Calculated properties

Q: What does HSE06 hybrid DFT give for Fe(La) in hexagonal La₂O₃ in P-3m1, #164 (charge +1, spin 3, about Cs symmetry, nucleus: La with 7 O at 2.32 to 2.73 Å, 3.38 Å from the atom with the most spin, mean of 2 alike) (remark: hardly checked against measurements for such a metal; the isotropic part lacks core polarization)?
A: The ¹³⁹La A-tensor principal component (smallest in magnitude) is 3.59 MHz, the ¹³⁹La A-tensor principal component (intermediate in magnitude) is 3.64 MHz and the eigenvalue of the ¹³⁹La hyperfine interaction tensor with the largest absolute value is 5.51 MHz.

Q: What does HSE06 hybrid DFT give for the C(Al)–La(Al) complex in α-Al₂O₃ in R-3c, #167 (charge 0, spin 1/2, about C1 symmetry, nucleus: La with 10 O at 2.11 to 2.97 Å, part of the defect, 3.17 Å from the atom with the most spin) (remark: the isotropic part lacks core polarization)?
A: The ¹³⁹La A-tensor principal component (smallest in magnitude) is 2.26 MHz, the ¹³⁹La A-tensor principal component (intermediate in magnitude) is 2.89 MHz and the eigenvalue of the ¹³⁹La hyperfine interaction tensor with the largest absolute value is 7.91 MHz.

Task: estimate the HSE06 hybrid DFT result for La(Hf) in o-HfO₂ in Pca2₁, #29 (charge +2, spin 3/2, about C1 symmetry, nucleus: La with 8 O at 2.28 to 2.95 Å, part of the defect, 4.67 Å from the atom with the most spin) (remark: a lower, rearranged state exists; the ground state is unsure; the defect's images may have set the spin's place; the electron may be partly the host's own; the isotropic part lacks core polarization).
Answer: ¹³⁹La A-tensor principal component (smallest in magnitude) 26.9 MHz, ¹³⁹La A-tensor principal component (intermediate in magnitude) 38.2 MHz and eigenvalue of the ¹³⁹La hyperfine interaction tensor with the largest absolute value 74.0 MHz